Computed values

## HgPb3Se2Te2 (space group Amm2, #38)
r2SCAN results
remark: doubtful
mh* (harmonic average over directions): 0.154 m_e

## tetragonal strontium zirconium oxide (space group I4/mcm, #140)
r2SCAN results
mh* (harmonic average over directions): 2.418 m_e

## dimorphite (tetraarsenic trisulfide), (001) plane strained biaxially by -1%
rev-vdW-DF2 results
mh* (harmonic average over directions): 1.485 m_e
strain energy per atom: 0.309 meV per atom
mean in-plane stress σ∥ (positive = tensile): -0.171 GPa

## Mg2Hg3Te5 (space group I-4m2)
WC results
remark: doubtful: the gap is so narrow that the bands may be inverted
mh* (harmonic average over directions): 0.072 m_e

## CdScCsCl6 (space group P312, #149)
PBEsol results
remark: doubtful
mh* (harmonic average over directions): 6.459 m_e

## Ag2CdGeS3Se (space group Cm)
SCAN results
remark: doubtful
mh* (harmonic average over directions): 0.327 m_e

## C4H3N3 (space group Pc, #7), +4.5% strain along the [001] axis, no transverse cell relaxation
LDA results
mh* (harmonic average over directions): 4.689 m_e
strain energy per atom: 4.509 meV per atom
σ_uniaxial (tensile > 0): 2.896 GPa

## In3Ga4P6As (space group Cm)
PBEsol results
mh* (harmonic average over directions): 0.154 m_e

## BiAlO3 (space group C2/m, #12), (001) plane strained biaxially by +2%
r2SCAN results
remark: doubtful: two programs disagree under PBEsol
mh* (harmonic average over directions): 2.497 m_e

## FeLa2BaO6 (space group R-3, #148)
r2SCAN results
remark: doubtful
mh* (harmonic average over directions): 6.255 m_e

## LiAlS2 (space group I-42d)
PBEsol results
mh* (harmonic average over directions): 0.702 m_e
GH: 20.64 GPa
E_VRH: 54.15 GPa
elastic stiffness coefficient c11: 68.35 GPa
elastic stiffness coefficient c12: 31.59 GPa

## C6H4N2O4 (space group P21/c, #14), under 3 GPa
SCAN+rVV10 results
remark: doubtful
mh* (harmonic average over directions): 2.760 m_e

## HfGa2BaO6 (space group R-3, #148)
r2SCAN results
mh* (harmonic average over directions): 1.808 m_e
GH: 48.18 GPa
E_VRH: 126.2 GPa
elastic stiffness coefficient c11: 244.3 GPa
elastic stiffness coefficient c12: 94.08 GPa

## Bi2WO6 (space group C2/m), -1% biaxial strain in the (100) plane
r2SCAN results
mh* (harmonic average over directions): 1.955 m_e
strain energy per atom: 2.535 meV per atom
mean in-plane stress σ∥ (positive = tensile): -2.749 GPa

## GaKSiS4 (space group I-4, #82)
BEEF-vdW results
mh* (harmonic average over directions): 1.952 m_e

## ordered Ga0.2In0.6Al0.2N (space group R3m, #160)
PBEsol results
remark: doubtful: the gap is so narrow that the bands may be inverted
mh* (harmonic average over directions): 0.125 m_e

## Pb4CdSnS6 (space group P2/m)
HSE06 results
remark: doubtful
mh* (harmonic average over directions): 0.097 m_e

## CuCdGaS3 (space group Cc), P1 order with 71% unlike pairs
r2SCAN results
remark: doubtful
mh* (harmonic average over directions): 0.413 m_e

## Ba2NCl (space group R-3m, #166)
PBEsol results
remark: doubtful: two programs disagree under PBEsol
mh* (harmonic average over directions): 1.563 m_e

## LiCsTeBr4Cl2 (space group C2, #5)
MGGAC results
remark: doubtful
mh* (harmonic average over directions): 4.893 m_e

## Pb4H8N2S2 (space group C2/c, #15), with the lattice vectors of Sn4H8N2S2
r2SCAN+rVV10 results
mh* (harmonic average over directions): 0.809 m_e

## Bi2OS2 (space group P4/nmm, #129)
r2SCAN results
mh* (harmonic average over directions): 0.178 m_e

## LiNa2SbS4 (space group I-4, #82), with the lattice vectors of Na2LiSbSe4
TASK results
mh* (harmonic average over directions): 1.594 m_e

## Li2TlGaSe4 (space group I-42m)
EV93 results
mh* (harmonic average over directions): 0.480 m_e